First-principles data

LiTl2CuS2 (space group Ibam)
functional: r2SCAN+rVV10
Tl 6s electron count per atom (filled states): 1.8
centre of gravity of the occupied Tl 6s states with respect to the top of the valence band: -5.25 eV
Tl 6p electron count per atom (filled states): 1.1
Cu 3d electron count per atom (filled states): 9.7
centre of gravity of the occupied Cu 3d states with respect to the top of the valence band: -1.98 eV
S 3p electron count per atom (filled states): 4.9

TaV2B6 (space group P6/mmm)
functional: DFT-r2SCAN
Ta 5d electron count per atom (filled states): 4.0
E_F-referenced center of mass of the occupied Ta 5d partial DOS: -5.24 eV
V 3d electron count per atom (filled states): 3.9
E_F-referenced center of mass of the occupied V 3d partial DOS: -3.22 eV
B 2p electron count per atom (filled states): 2.6
E_F-referenced center of mass of the occupied B 2p partial DOS: -6.43 eV

CsNdO2 (space group P6_3/mmc)
functional: DFT-r2SCAN
Cs 5p electron count per atom (filled states): 5.9
centre of gravity of the occupied Cs 5p states with respect to the top of the valence band: -7.75 eV
Nd 5d electron count per atom (filled states): 1.3
centre of gravity of the occupied Nd 5d states with respect to the top of the valence band: -1.40 eV
O 2p electron count per atom (filled states): 5.0
centre of gravity of the occupied O 2p states with respect to the top of the valence band: -0.88 eV

Lu5Co4Ge10 (space group P4/mbm)
functional: DFT-r2SCAN
Lu 5d electron count per atom (filled states): 2.3
E_F-referenced center of mass of the occupied Lu 5d partial DOS: -3.27 eV
Lu 4f electron count per atom (filled states): 14
E_F-referenced center of mass of the occupied Lu 4f partial DOS: -4.94 eV
Co 3d electron count per atom (filled states): 8.0
E_F-referenced center of mass of the occupied Co 3d partial DOS: -1.81 eV

Y3Zr3NbN8 (space group R-3m)
functional: DFT-r2SCAN
N 2p electron count per atom (filled states): 4.1
E_F-referenced center of mass of the occupied N 2p partial DOS: -4.05 eV

Na10O3Br4 (space group I4/mmm)
functional: DFT-r2SCAN
O 2p electron count per atom (filled states): 5.4
centre of gravity of the occupied O 2p states with respect to the top of the valence band: -0.28 eV
Br 4p electron count per atom (filled states): 5.7
centre of gravity of the occupied Br 4p states with respect to the top of the valence band: -3.17 eV

La2RhIrP2O2 (space group P-4m2)
functional: DFT-r2SCAN
La 5d electron count per atom (filled states): 1.4
E_F-referenced center of mass of the occupied La 5d partial DOS: -4.53 eV
La 4f electron count per atom (filled states): 0.2
E_F-referenced center of mass of the occupied La 4f partial DOS: -3.62 eV
Rh 4d electron count per atom (filled states): 8.1
E_F-referenced center of mass of the occupied Rh 4d partial DOS: -3.94 eV

Ba3FeTa2O9 (space group C2/m)
functional: r2SCAN+U
Ba 5p electron count per atom (filled states): 5.9
centre of gravity of the occupied Ba 5p states with respect to the top of the valence band: -12.15 eV
Fe 3d electron count per atom (filled states): 6.1
centre of gravity of the occupied Fe 3d states with respect to the top of the valence band: -3.54 eV
Ta 5d electron count per atom (filled states): 2.4
centre of gravity of the occupied Ta 5d states with respect to the top of the valence band: -5.06 eV

CoCr3(PO4)6 (space group P1)
functional: r2SCAN+U
O 2p electron count per atom (filled states): 4.9
E_F-referenced center of mass of the occupied O 2p partial DOS: -3.26 eV

SrLa2PtO5 (space group P4/mbm)
functional: DFT-r2SCAN
O 2p electron count per atom (filled states): 4.9
centre of gravity of the occupied O 2p states with respect to the top of the valence band: -3.10 eV

CrWO4 (space group Cmmm)
functional: r2SCAN+U
Cr 3d electron count per atom (filled states): 4.0
centre of gravity of the occupied Cr 3d states with respect to the top of the valence band: -3.00 eV
W 5d electron count per atom (filled states): 3.2
centre of gravity of the occupied W 5d states with respect to the top of the valence band: -4.88 eV
O 2p electron count per atom (filled states): 4.9
centre of gravity of the occupied O 2p states with respect to the top of the valence band: -4.41 eV

RaSrCl4 (space group P4/mmm)
functional: r2SCAN+rVV10
Cl 3p electron count per atom (filled states): 5.8
centre of gravity of the occupied Cl 3p states with respect to the top of the valence band: -1.04 eV

PuRuB4 (space group Cmmm)
functional: DFT-r2SCAN
Pu 6d electron count per atom (filled states): 2.4
E_F-referenced center of mass of the occupied Pu 6d partial DOS: -4.67 eV
Pu 5f electron count per atom (filled states): 5.2
E_F-referenced center of mass of the occupied Pu 5f partial DOS: -1.11 eV
Ru 4d electron count per atom (filled states): 6.9
E_F-referenced center of mass of the occupied Ru 4d partial DOS: -3.28 eV

La2Ni3Sb4 (space group P-4m2)
functional: DFT-r2SCAN
Sb 5s electron count per atom (filled states): 1.6
E_F-referenced center of mass of the occupied Sb 5s partial DOS: -9.96 eV
Sb 5p electron count per atom (filled states): 3.5
E_F-referenced center of mass of the occupied Sb 5p partial DOS: -3.48 eV

Ca2Ni3Rh (space group R-3m)
functional: DFT-r2SCAN
Ni 3d electron count per atom (filled states): 9.0
E_F-referenced center of mass of the occupied Ni 3d partial DOS: -1.62 eV
Rh 4d electron count per atom (filled states): 8.7
E_F-referenced center of mass of the occupied Rh 4d partial DOS: -2.36 eV

Ca2NiCu3Sn4 (space group P-4m2)
functional: DFT-r2SCAN
Ni 3d electron count per atom (filled states): 9.0
E_F-referenced center of mass of the occupied Ni 3d partial DOS: -1.65 eV
Cu 3d electron count per atom (filled states): 9.8
E_F-referenced center of mass of the occupied Cu 3d partial DOS: -3.42 eV
Sn 5s electron count per atom (filled states): 1.6
E_F-referenced center of mass of the occupied Sn 5s partial DOS: -7.61 eV